First-principles data

When LiAgHfCl6 in P-31c is calculated with DFT (r2SCAN), the effective mass of conduction electrons within the a–b plane is 1.5 mₑ and the electron effective mass along the c axis is 1.0 mₑ.
When CdIn2Br2Cl2 in C2/m is calculated with r2SCAN+rVV10, the electron effective mass along b is 0.39 mₑ, the electron effective mass me* at 2° from a is 0.46 mₑ and the electron effective mass at 2° from c* is 0.90 mₑ.
We ran DFT (r2SCAN) on Li4GaSbO6 in C2 and found that its electron effective mass at 8° from the c axis is 0.62 mₑ and its me* perpendicular to that axis is 0.50 mₑ.
We ran DFT (r2SCAN) on Ba2CaPbF8 in I4/mmm and found that its effective mass of conduction electrons within the a–b plane is 1.1 mₑ and its electron effective mass along the c axis is 0.83 mₑ.